DFT results

According to r2SCAN+rVV10, Hf₃S₅Se (#146) has a ΔH_f of -1.83 eV per atom. In the lab, PtS (cooperite, P42/mmc) shows a formation enthalpy of -81.6 kJ/mol. At the SOGGA level, PtS (P63mc) (remark: doubtful: it relaxed to a cell whose proportions differ from the given one's by over 8%) shows a ΔH_f of -0.01 eV per atom. At the SCAN level, Hf2V3Co (R-3m) (remark: doubtful: it includes the strain energy of another functional's geometry) shows a ΔH_f of -0.18 eV per atom. According to LAK, Sb₂RuFeO₆ (#8) (remark: doubtful: it includes the strain energy of another functional's geometry) has a ΔH_f of -1.39 eV per atom. According to RPA@r2SCAN, TiZrW₂C₄ (#10) has a ΔH_f of -0.48 eV per atom. According to PBEsol, AgRu (#123) has a ΔH_f of 0.66 eV per atom. At the BLYP level, Mg2Cu2Si3 (C2/m) (remark: doubtful: it includes the strain energy of another functional's geometry) shows a ΔH_f of 0.12 eV per atom. According to r²SCAN, Sc4CoGa3 (Pmm2) has a ΔH_f of -0.55 eV per atom. At the SevenNet-0 (machine-learned potential) level, BaSrHfS4 (Cmmm) shows a ΔH_f of -1.89 eV per atom. At the PET-OMAD-S (machine-learned potential) level, MgAgCl3 (P21/m) shows a ΔH_f of -1.30 eV per atom. According to HSE06, PbMnC₂O₆ (#166) (remark: doubtful: it includes the strain energy of another functional's geometry) has a ΔH_f of -1.55 eV per atom. At the HSE06 level, Cd4MnSe4Te (I-4) shows a ΔH_f of -0.78 eV per atom.